DFT (r2SCAN) gives Ir2Si3 (Cmc21) a mean atomic volume of 14 Å3/atom.
DFT (r2SCAN) gives YIn3N4 (R-3m) a calculated minimum direct band gap of 0.88 eV.
hybrid DFT (HSE06) gives Nb2VS4 (Pmma) a calculated minimum direct band gap of 0.93 eV.
the RPA on formation and cohesion (on r2SCAN's orbitals) predicts that Cu9Ge (C2) has an E_f (RPA) of -0.02 eV per atom and a cohesive energy in the random-phase approximation of 3.33 eV per atom.
r2SCAN+rVV10 gives Co3Mn4SiO16H3 (P1) a largest local moment of 2.43 μ_B, a Js of 0.00 T and an E(lowest non-FM order) − E(FM) of -26 meV per magnetic atom.
DFT (r2SCAN) gives the BeMn2(001) surface (I4/mcm) a γ_surf of 2.4 J/m2.
hybrid DFT (HSE06) predicts that VGaO4 (P3121) has a heat of formation of -2.2 eV per atom.
derived from diffusion Monte Carlo on cohesion (with LDA's fixed nodes) and from the RPA on formation and cohesion (on r2SCAN's orbitals) gives low-cristobalite AlPO4 (C2221) a cohesive-energy deficit in the random-phase approximation (RPA) of 0.32 eV per atom.
DFT (r2SCAN) gives Ti18BaN18 (P4/mmm) a G of 59 GPa and a Young's modulus (Y) of 158 GPa.
DFT (r2SCAN) predicts that GaMoB (P-3m1) has a heat of formation of -0.3 eV per atom.
DFT (r2SCAN) gives the CrAlO2(01-15) surface (R-3m) a γ_surf of 1.7 J/m2.
HSE06 fit to orders predicts that Ru4Al3ScSr8O24 (Pm-3m) (transition: Curie) has a Curie temperature TC in the mean-field approximation (energy-mapping method, HSE06) of 111 K and a Curie-Weiss temperature from HSE06 energy mapping of -307 K.